First-principles data

DFT (r2SCAN) run on Rh2Pt in Immm finished: EFG asymmetry parameter η at the Rh site = 0.09, zz component of the Pt electric-field-gradient tensor in its principal axis system = -1.57 ×10²¹ V/m², EFG asymmetry parameter η at the Pt site = 0.40
DFT (r2SCAN) run on W2Rh5Pt5 in C2/m finished: EFG asymmetry parameter η at the W site = 0.12
DFT (r2SCAN) run on AgHg(SO4)2 in C2/m finished: EFG asymmetry parameter η at the Ag site = 0.32, zz component of the Hg electric-field-gradient tensor in its principal axis system = 12.7 ×10²¹ V/m², EFG asymmetry parameter η at the Hg site = 0.23, absolute value of the nuclear quadrupole coupling constant of mercury = 118 MHz, highest pure quadrupole resonance frequency of mercury = 59.8 MHz
r²SCAN+rVV10 run on Na2BiAuCl6 in P1 finished: EFG asymmetry parameter η at the Bi site = 0.25, zz component of the Au electric-field-gradient tensor in its principal axis system = -34.8 ×10²¹ V/m², EFG asymmetry parameter η at the Au site = 0.24
DFT (r2SCAN) run on AgAuSn2 in P21/m finished: EFG asymmetry parameter η at the Ag site = 0.24, zz component of the Au electric-field-gradient tensor in its principal axis system = 5.52 ×10²¹ V/m², EFG asymmetry parameter η at the Au site = 0.53, absolute value of the nuclear quadrupole coupling constant of gold = 73.1 MHz, highest pure quadrupole resonance frequency of gold = 38.2 MHz
r²SCAN+rVV10 run on Tl2CrNp2S6 in C2/m finished: EFG asymmetry parameter η at the Tl site = 0.09, EFG asymmetry parameter η at the Cr site = 0.04
DFT (r2SCAN) run on Y3RhIr2Zn2Sn in Amm2 finished: EFG asymmetry parameter η at the Rh site = 0.07, zz component of the Ir electric-field-gradient tensor in its principal axis system = 27.1 ×10²¹ V/m², EFG asymmetry parameter η at the Ir site = 0.37, absolute value of the nuclear quadrupole coupling constant of iridium = 535 MHz, highest pure quadrupole resonance frequency of iridium = 273 MHz
DFT (r2SCAN) run on NbNiAu in C2/m finished: EFG asymmetry parameter η at the Nb site = 0.68
r²SCAN+rVV10 run on RbTlAu2Se2 in Amm2 finished: EFG asymmetry parameter η at the Tl site = 0.69
DFT (r2SCAN) run on NbRh2Pt in P4/mmm finished: EFG asymmetry parameter η at the Rh site = 0.29
DFT (r2SCAN) run on Na4SrHg3F12 in Im-3 finished: EFG asymmetry parameter η at the Hg site = 0.22, absolute value of the nuclear quadrupole coupling constant of mercury = 516 MHz, highest pure quadrupole resonance frequency of mercury = 260 MHz
r²SCAN+U run on CrTiIrO6 in P42nm finished: EFG asymmetry parameter η at the Cr site = 0.25